Simulation summary

1. CsF2 in I4/mmm, shear strain of +3.6% between the [110] and [001] directions: r²SCAN lowest q = 0 optical phonon frequency ν_opt (minus sign if imaginary) 118.7 cm⁻¹
2. NiAs-type ScTe, ε_biax = -1% in the (11-20) plane: HSE (remark: without LO-TO splitting) highest phonon wavenumber at q = 0 (without LO–TO splitting) 222 cm⁻¹
3. In6P3AsSb2 in P3m1, -1% uniaxial strain along [1-100]: SG4 V/N 28.6 Å^3/atom
4. PbCdSTe in R3m: HSE formation energy -0.49 eV atom⁻¹
5. Mg2ZnS3 in P-3m1: DFT-LDA (remark: doubtful: it includes the strain energy of another functional's geometry) formation energy -1.26 eV atom⁻¹
6. tetragonal scheelite BiVO4 in I41/a, +3% biaxial strain in the (110) plane, other dimensions held: r2SCAN+rVV10 strain energy per atom 19.99 meV per atom, avg. in-plane stress (+ = tension) 6.842 GPa
7. AuCuSb2Se4 in I-4: r2SCAN+D3(BJ) calculated band gap 0.30 eV
8. Cs4RbCuO2Te in P4/mmm: HSE calculated minimum direct band gap 1.966 eV
9. orthorhombic MgSiN2, [100] axis strained uniaxially by -2.4%: GGA-PBEsol calculated band gap 4.15 eV; vs measured: unstrained MgSiN2 (Pna21): band gap = 5.6 eV (X-ray emission and absorption)
10. N in Immm, at a pressure of 3 GPa: r2SCAN+D3(BJ) V/N 14.8 Å^3/atom
11. TeSe3O12 in P2: GGA-PBEsol formation energy -0.49 eV atom⁻¹
12. Mg5S2SeTe2 in R3m: HSE calculated minimum direct band gap 2.388 eV, harmonic mean of the directional hole effective masses 0.507 m₀